First-principles data

formula & system & method & remark & initial Bader charge of the Si recoil atom [e] & mean Bader charge on the bonded Si neighbors before the kick [e] \\
\hline
Si(100)-2×1 fully covered by H-Si-Si-H dimers & recoil ejection of SiH from the surface, center-of-mass impulse on SiH along the outward normal, with its Si atom 1.39 Å below the highest atom and 3 Si-Si bonds to the substrate, cell area 1.18 nm², T = 0 K & r2SCAN meta-GGA & Bader's method divides the host's own bonds unreliably & 0.60 & 0.22 \\